We ran RPBE on rescaled r2SCAN geometries on the F-O pair (F on Cu's site and interstitial O) in Cu (space group Fm-3m) (108-site supercell) (remark: not checked against measurements; the interaction reaches far, so further shells and periodic images may matter) and found that its binding energy (most stable structure identified, positive for attraction and negative for repulsion) is 0.631 eV. We ran r2SCAN+rVV10//rev-vdW-DF2 on Ir–F bond scission in IrF* to give Ir* and F* on B-modified Ir(211) (16.4 B adatoms per nm²) (1.09 nm² of surface per periodic cell) (remark: the same calculation in rev-vdW-DF2 missed its lab check on clean surfaces' barriers; the saddle has no imaginary mode on a rigid slab; the surface itself rearranges) and found that its reaction barrier measured from the adsorbed reactant is 0.80 eV and its transition-state energy relative to that on the clean surface, both referenced to the gas phase is -0.65 eV. When the L12 Al3Sc(111) / 8.1 N atoms per nm² / L12 Al3Sc(111) junction (listed from the bottom up, close-packed rows parallel, the two leads aligned) is calculated with DFT-r2SCAN (remark: this method missed its lab check; an idealized interface; the parted faces rebuild; a lower structure may exist), the lowest work of separation over all cuts is 2.44 J/m^2. We ran DFT-r2SCAN on an extra Ba atom in organosilicate glass (SiCOH) with one methyl group to each Si (charge +2, mean over cells' lowest sites) (remark: the glass is a bond-switching model) and found that its QTAIM charge of Ba is 1.70 e and its total spin magnetic moment is 0 μB. We ran ωB97M-V/C-PCM//B3LYP-D4 on the aqueous cleavage of the Si-Si bond of SiH2(OH)-SiH2PH2 (a cluster model of phosphorus-doped silicon) by OH⁻ (associative pathway, 3 additional explicit waters, etchant concentration 1 mol/L) (remark: this method missed its lab check; in ωB97M-V/SMD it lies below a neighboring minimum, so is no barrier from that side) and found that its Gibbs free energy of TS2 (Si–Si bond cleavage) relative to the separated reactants at 25 °C is 0.9 kJ mol⁻¹. We ran rev-vdW-DF2 on the CH3NHC adsorbate on Ni(111) (remark: this method missed its lab check) and found that its ΔE_form with CH4, NH3 and H2 gases as the energy reference is 1.59 eV. We ran HSE06 ΔSCF on r2SCAN geometries on the metal atom (of those within 4 Å) whose 1s level changes most at interstitial H (charge +1) in InGaZnO4 quenched into the amorphous state at 3 K ps⁻¹ (remark: not checked against measurements; a learned potential made the glass; without the cell's charged background, about 0.2 eV higher per unit of positive charge; most sites include a lasting rearrangement of the glass) and found that its mean Zn 2p core-level binding-energy shift over 6 Zn sites (relative to the Zn mean in the defect-free film) is 0.19 eV, its ΔEB(Zn 2p) relative to the Zn average in the defect-free film (minimum of 6 Zn sites) is -0.21 eV and its Zn 2p core-level binding energy shift relative to the Zn average in the defect-free film (maximum over 6 sites where the atom is Zn) is 0.73 eV. When the band of the torsion of OH bonded to Si (one mode per cell) at the reacting site before the step O-H* + Hf(NEtMe)4 → O-Hf(NEtMe)3* + HNEtMe on amorphous SiO2 with 4.1 OH per nm² (1.5 nm² cell) is calculated with DFT-PBEsol (remark: not checked against measurements; one small patch, and a learned potential made the glass; less sure, as it couples to atoms that were held; rough, from few k-points), the total in-plane IR intensity per cell (both components added) is 6.9 km/mol. We ran r2SCAN on HSE06 geometries on the Sn–H complex (Sn_Hf–H_i) in baddeleyite-type hafnium(IV) oxide (charge 0, spin 1/2, about C1 symmetry, nucleus: O with 3 Hf at 2.11 to 2.25 Å and 1 Sn at 2.18 Å, 2.18 Å from the atom with the most spin) (remark: this charge is never the stable one; in a test radical the isotropic part was over 25% off the all-electron value) and found that its ¹⁷O isotropic hyperfine coupling constant is -49.5 MHz and its axial component of the ¹⁷O hyperfine tensor, (A∥ − A_iso)/2 is -5.78 MHz. We ran LAK + Boltzmann transport with a constant mean free path on La3Pd4Zn4 intermetallic (space group Immm, no. 71) (structure optimized with r2SCAN, axes chosen so that c > b > a) (remark: the same calculation in r2SCAN missed its lab check) and found that its nH(295 K) from the magnitude of the mean Hall coefficient is 3.34 ×10²² cm⁻³ and its Hall mobility at 295 K normalized to a 1 nm mean free path is 1.04 cm²/Vs. We ran r2SCAN on r2SCAN+rVV10 geometries on a C atom (bonded to 2 H and 2 C) of intact adsorbed EtCOOH on bare NiSi(010), in the setting Pnma, whose b is the shortest axis (coverage 0.89 per nm²) (remark: the thin slab distorts; the surface is metastable, as it has a lower form; at best metastable, as a reacted form is lower; a bond of the surface opens) and found that its ground-state partial charge on C from Bader analysis is 0.01 e, its final-state Bader charge of C, including the core-hole charge is -1.07 e and its ΔN_Bader of the adsorbate (core-hole state minus ground state, overestimates charge transfer) is 0.40. We ran harmonic transition-state theory on r2SCAN+rVV10//rev-vdW-DF2 on the reaction CH2CH* → CH2C* + H* on Ru(10-11) (remark: the same calculation in rev-vdW-DF2 missed its lab check on barriers) and found that its log₁₀ of the forward rate constant kf (s⁻¹) at 200 °C is 12.2, its log₁₀ of the forward rate constant kf (s⁻¹) at 300 °C is 12.4, its log₁₀ of the forward rate constant kf (s⁻¹) at 400 °C is 12.5 and its 300 °C reverse rate constant per site at unit coverages, log10(k/s⁻¹) is 5.3. When an α-In2Se3-type monolayer of Ga2Se3 (at -2% biaxial strain, uniform polarization reversal at fixed lattice) is calculated with DFT (LDA) (remark: not checked against measurements; the gap closes away from the polar form, so it's sensitive to the k-mesh), the switching barrier is 80.61 meV per 5-atom cell. When polar orthorhombic Hf0.5Zr0.5O2 (space group 29) with a cation-site Ge fraction of 6.25% (ε = 0% (biaxial), (111) film, Hf15Zr15Ge2O64 SQS supercell, uniform P reversal, oxygen moving across the cation planes via a Pbcm structure) is calculated with r2SCAN+rVV10 (remark: not checked against measurements), the energy barrier for polarization reversal is 165.0 meV per formula unit, the energy of the switched state relative to the initial state, with the dopant sites unchanged is 0.7 meV per formula unit, the spontaneous polarization Ps (half the switched charge along c) is 77.1 μC cm⁻² and the Ps along the film normal is 45.1 μC cm⁻². When the etch step *TiF2 + HCl(g) → *TiF2-Cl + H (on 1 F) (HCl splitting its H-Cl bond) on fluorinated anatase TiO2(101), with 5.2 terminal F and 5.2 bridging F per nm² (1.16 nm² cell) is calculated with HSE06-D3(BJ)//r2SCAN+rVV10 (remark: not checked against measurements), the activation energy from the adsorbed state is 1.17 eV, the transition-state energy relative to the separated reactants is 0.94 eV and the overall activation energy (maximum energy increase from any state to any subsequent state) is 1.17 eV. We ran r2SCAN+rVV10//PBE0-D3(BJ) on the gas-phase reaction Si(CH3)3(OCH(CH2N(CH3)2)(CH3)) → Si(CH3)3(OC(CH2)(CH3)) + HN(CH3)2 (remark: not checked against measurements) and found that its ΔHr(T = 298 K) is 60.2 kJ mol⁻¹. We ran r2SCAN-D4//PBE0-D3(BJ) on the gas-phase reaction Cr(CO)5(py) → Cr(CO)5 + pyridine (py: pyridine) (remark: this method missed its lab check) and found that its bond dissociation enthalpy at 298 K is 144.2 kJ mol⁻¹. We ran DFT (LDA) on polar orthorhombic ZrO2 (space group 29) with a cation-site Ti fraction of 6.25% ((001) film, +1% biaxial strain, one Zr30Ti2O64 SQS) (remark: not checked against measurements) and found that its ⟨ε^S⟩, static relative permittivity is 28.2, its static dielectric constant perpendicular to the film plane at constant strain is 29.5, its one third of the trace of the optical dielectric tensor is 5.63, its εaa(0) at fixed strain, a being the long axis is 23.5, its static dielectric constant along b at fixed strain is 31.7 and its static relative permittivity εr along the polar c-axis at constant strain is 29.5. We ran transition-state theory on optB88-vdW//r2SCAN+rVV10 on the reaction SiMe3(NEt2) → SiMe3* + NEt2* (SiMe3(NEt2) = (diethylamino)trimethylsilane) on bare W(110) (1.13 nm² cell, gas at 10 Pa) (remark: r2SCAN+rVV10 missed its lab check on sticking probabilities; with estimated vibrations) and found that its log10 of the net rate per site in s⁻¹ at 150 °C, ignoring competing reactions is -3.3, its log10 of the net rate per site in s⁻¹ at 250 °C, ignoring competing reactions is -3.5, its log10 of the net rate per site in s⁻¹ at 350 °C, ignoring competing reactions is -3.7 and its log10 of the net rate per site in s⁻¹ at 450 °C, ignoring competing reactions is -3.7. We ran r2SCAN-D4//ωB97X-D3(BJ) on the gas-phase dissociative electron attachment e⁻ + HfCl(OH)3 → HfCl(OH)2⁻ + OH (remark: not checked against measurements) and found that its 0 K thermochemical threshold energy is 4.94 eV. We ran RPBE on substitutional P (P_Mo) in molybdenum (space group Im-3m, no. 229) (remark: not checked against measurements) and found that its formation energy above that of the most favorable P site is 0.00 eV. We ran r2SCAN-D4//PBE0-D3(BJ) on the gas-phase reaction GeH3(NCO) → GeH3 + NCO (remark: not checked against measurements) and found that its bond dissociation enthalpy at 298 K is 388.4 kJ mol⁻¹. When an In atom (bonded to 6 O; 3.50 Å from the defect) at interstitial H (charge -1; as a hydroxyl; nearest metals Zn at 2.3 Å, Zn at 2.6 Å, Zn at 2.6 Å, In at 2.7 Å and Ga at 3.0 Å) in a-InGaZnO (In:Ga:Zn = 5:1:3) is calculated with HSE06 on r2SCAN geometries (remark: such values missed their lab check, which had only other elements; a learned potential made the glass; it may ionize in a larger cell; metals trap two of the electrons, and in HSE06 such forms are almost never as stable as charge +1), the C_Q(¹¹⁵In) is -149 MHz. When CHNC adsorbed on Ni-terminated δ-Ni2Si(100) (axes b < a < c) is calculated with optB88-vdW//rev-vdW-DF2 (remark: the same calculation in rev-vdW-DF2 missed its lab check), the ΔE_form with CH4, NH3 and H2 gases as the energy reference is 4.01 eV. When the reaction Si3H8(g) → Si2H5* + SiH3* (dissociative adsorption) at the two atoms of one dimer (bare Si and bare Si) on otherwise Cl-passivated Si(001)-(2 × 1) surface (calculated in a cell of 2.36 square nanometers) is calculated with RPBE//r2SCAN+rVV10 (remark: not checked against measurements), the E_ads before reaction (negative = bound) is 0.35 eV and the reaction energy relative to the separated reactants is -1.32 eV. When the N–vacancy complex (N_O–V_O) in cubic scandium sesquioxide (at the energy minimum of the migration path) is calculated with DFT-r2SCAN (remark: a rival form or path lies close; not checked against measurements), the Ω_rel for q = +1 with EF at the valence-band maximum is 3.8 Å3 and the relaxation volume in charge state +1 with the Fermi level at the conduction band minimum is 5.1 Å3. We ran ωB97M-V/C-PCM//B3LYP-D4 on the aqueous reaction H2O2 + Sn(OH)3(OSn(OH)3) → Sn(OH)3(OOH) + Sn(OH)4 (undissociated molecules at 1 mol/L in pure water, no explicit solvent) (remark: checked against only a few measurements) and found that its change in Gibbs energy on reaction at 25 °C is 11.3 kJ mol⁻¹. When SiH2(NEt2)2 adsorbed on bare TiN(100) (intact molecule, surface coverage 0.56 nm^-2) is calculated with vdW-DF2, the d_min(Si_ads-N_surf) is 1.79 Å. When the aqueous half-reaction [Ru(HO2)(H2O)5]³⁺ + e⁻ ⇌ [Ru(HO2)(H2O)5]²⁺ (ligand, in any protonation state: peroxide) is calculated with LC-ωPBE-D3(BJ)/SMD//B3LYP-D4 with no outer waters and a literature proton hydration energy (remark: the same calculation in ωB97M-V/SMD missed its lab check; the method's mean absolute error on like measurements is 0.44 V; a structure keeps a stray imaginary mode; a ligand is largely a radical, so the oxidation state is only formal), the standard electrode potential vs SHE is 1.91 V. We ran r2SCAN on HSE06 geometries on substitutional Ru on the Zn site (Ru_Zn) in zincite (zinc monoxide) (charge +3, spin 1/2, about Cs symmetry, nucleus: Ru with 5 O at 1.77 to 2.08 Å, part of the defect and with the most spin) (remark: transition-metal guests' couplings missed their lab check; the orbital term is left out, and may be large) and found that its isotropic hyperfine coupling constant a_iso for ruthenium-101 is 66.1 MHz and its ¹⁰¹Ru anisotropic hyperfine constant b (A∥ = a + 2b) is 29.4 MHz. We ran HSE06 ΔSCF on r2SCAN geometries on an In atom (neighbours O at 2.10, 2.21, 2.25 and 2.32 Å; H at 1.75 Å; nearest metal Ga at 3.06 Å; 1.75 Å from the defect) at interstitial H (charge -1; as H on metal; nearest metals In at 1.7 Å, In at 2.1 Å, Zn at 2.9 Å, Ga at 3.0 Å and In at 3.1 Å) in amorphous In-Ga-Zn oxide (In:Ga:Zn = 4:2:3) (remark: not checked against measurements; a learned potential made the glass; usually not the lowest form at this charge; without the cell's charged background, about 0.2 eV higher per unit of positive charge) and found that its core-electron binding energy shift ΔCEBE of In 3d from the In mean in the defect-free film is -0.05 eV. We ran PBE0-D3(BJ) on gaseous SiMe3(SMe) and found that its Si-C bond distance, center to ligand is 1.867 Å, its Si-S bond distance, center to ligand is 2.146 Å, its intrinsic atomic orbital (IAO) charge of the central Si atom is 1.10 e and its q_Bader(Si), central atom is 2.81 e.